DFT results

We ran DFT-r2SCAN on orthorhombic potassium metatitanate (space group No. 63) and found that its mass per unit volume is 3.04 g/cc, its ΔE vs. competing phases is -49 meV per atom and its cohesion energy is 5.14 eV/atom. As measured, K2TiO3 (Cmcm) has a density of 3.1 g/cm³ (orthorhombic, 298 K).
We ran r2SCAN+rVV10 on trigonal K₃S₂Se (space group No. 157) and found that its mass per unit volume is 2.32 g/cc, its ΔE vs. competing phases is 5 meV per atom and its cohesion energy is 3.05 eV/atom.
When Eu2NBr (space group P-3m1) is calculated with DFT-r2SCAN, the mass per unit volume is 7.39 g/cc, the ΔE vs. competing phases is 17 meV per atom, the cohesion energy is 4.22 eV/atom and the Fermi-level density of states is 0.49 per eV per atom.
When monoclinic CsNaO₃Pb (space group No. 15) is calculated with r2SCAN+rVV10, the mass per unit volume is 6.33 g/cc, the ΔE vs. competing phases is 42 meV per atom and the cohesion energy is 3.70 eV/atom.
When monoclinic Br₂CsCu (space group No. 15) is calculated with r2SCAN+rVV10, the mass per unit volume is 4.63 g/cc, the ΔE vs. competing phases is 13 meV per atom and the cohesion energy is 3.17 eV/atom.
When hexagonal CaPtSi (space group No. 194) is calculated with DFT-PBE, the mass per unit volume is 6.85 g/cc, the ΔE vs. competing phases is 51 meV per atom, the cohesion energy is 4.93 eV/atom and the Fermi-level density of states is 0.66 per eV per atom.
We ran DFT-r2SCAN on orthorhombic CrH₂ORb (space group No. 63) and found that its mass per unit volume is 3.44 g/cc and its cohesion energy is 3.26 eV/atom.
When cubic Ca₂H₆Zn (space group No. 225) is calculated with DFT-r2SCAN, the mass per unit volume is 2.80 g/cc, the ΔE vs. competing phases is 92 meV per atom and the cohesion energy is 2.56 eV/atom.
When triclinic Cr₂H₆MnO₁₂V₃ (space group No. 1) is calculated with r2SCAN+U+rVV10, the mass per unit volume is 4.32 g/cc and the ΔE vs. competing phases is 15 meV per atom.
We ran DFT-r2SCAN on KOCN (space group Ima2) and found that its mass per unit volume is 2.11 g/cc and its cohesion energy is 5.11 eV/atom.
We ran DFT-r2SCAN on orthorhombic F₄MnNa₂ (space group No. 55) and found that its mass per unit volume is 3.34 g/cc, its ΔE vs. competing phases is 0 meV per atom and its cohesion energy is 4.21 eV/atom.
We ran DFT-r2SCAN on Co4Be3P (space group P4/mmm) and found that its mass per unit volume is 6.99 g/cc, its ΔE vs. competing phases is -21 meV per atom, its cohesion energy is 4.59 eV/atom and its Fermi-level density of states is 0.19 per eV per atom.
When tetragonal Cl₄Rb₂V (space group No. 139) is calculated with r2SCAN+U, the mass per unit volume is 2.98 g/cc and the ΔE vs. competing phases is 8 meV per atom.
When monoclinic NiPS (space group No. 4) is calculated with DFT-r2SCAN, the mass per unit volume is 4.33 g/cc, the ΔE vs. competing phases is 31 meV per atom and the cohesion energy is 4.09 eV/atom.
When trigonal F₆HgPb₂ (space group No. 159) is calculated with DFT-PBEsol, the mass per unit volume is 8.97 g/cc.
When Y4Cu3Al5 (space group C2/m) is calculated with DFT-r2SCAN, the mass per unit volume is 5.01 g/cc, the ΔE vs. competing phases is 53 meV per atom, the cohesion energy is 4.30 eV/atom and the Fermi-level density of states is 0.65 per eV per atom.
When SrRuOF4 (space group C2/c) is calculated with DFT-r2SCAN, the mass per unit volume is 4.24 g/cc and the cohesion energy is 4.80 eV/atom.
When cubic thallium hexafluoroaluminate (space group No. 225) is calculated with DFT-r2SCAN, the mass per unit volume is 7.21 g/cc, the ΔE vs. competing phases is 17 meV per atom and the cohesion energy is 4.22 eV/atom.
We ran DFT-PBE on tetragonal RbSbSr (space group No. 129) and found that its mass per unit volume is 3.50 g/cc, its ΔE vs. competing phases is -42 meV per atom and its cohesion energy is 2.47 eV/atom.
When rhombohedral LaCmBr₆ (space group No. 146) is calculated with r2SCAN+rVV10, the mass per unit volume is 4.76 g/cc, the ΔE vs. competing phases is 89 meV per atom and the cohesion energy is 4.25 eV/atom.
When Mn4O7 (space group R-3) is calculated with r2SCAN+U, the mass per unit volume is 4.48 g/cc and the ΔE vs. competing phases is 29 meV per atom.
When orthorhombic Ba₃Fe₂O₇ (space group No. 68) is calculated with r2SCAN+U, the mass per unit volume is 6.23 g/cc and the ΔE vs. competing phases is 17 meV per atom.
When monoclinic niobium(V) oxytriiodide (space group No. 5) is calculated with r2SCAN+D4, the mass per unit volume is 5.04 g/cc and the ΔE vs. competing phases is -2 meV per atom.
When CsFeF3 (space group C2/c) is calculated with r2SCAN+U, the mass per unit volume is 5.00 g/cc and the ΔE vs. competing phases is -18 meV per atom.